Ca2NiH4 (Cmmm), cadmium-on-calcium substitution (Cd_Ca), 1 in 8 | r2SCAN (remark: doubtful: it includes the strain energy of another functional's geometry) | substitution energy: 1.38 eV
Si4CSn3 (Pm) | PET-MAD-S 1.6 (machine-learned potential) | volume: 22.7 Å³ per atom